| Crystal | Method | Remark | Result |
|---|---|---|---|
| melt-quenched amorphous SnO2-Ga2O3-ZnO (molar ratio 73.7:11.7:14.5) | r2SCAN+rVV10 | a learned potential made the glass | density 6.283 g/cm³; Young's modulus 131 GPa; mean coordination of the cations 5.48; mean bond length 2.030 Å; formation energy -1.77 eV/atom |
| melt-quenched amorphous In0.35Ga0.33Zn0.32O1.34 | r2SCAN+rVV10 | a learned potential made the glass | density 5.994 g/cm³; Young's modulus 103 GPa; mean coordination of the cations 4.86; mean bond length 2.032 Å; formation energy -1.79 eV/atom |
| melt-quenched amorphous Se47Sb40S13 | r2SCAN+rVV10 | a learned potential made the glass | density 5.006 g/cm³; Young's modulus 19.9 GPa; mean coordination 2.50; mean bond length 2.611 Å; formation energy -0.201 eV/atom |
| amorphous Ge50Sn11S39 | r2SCAN+rVV10 | a learned potential made the glass | density 4.304 g/cm³; Young's modulus 45.5 GPa; mean coordination 3.19; mean bond length 2.455 Å; formation energy -0.140 eV/atom |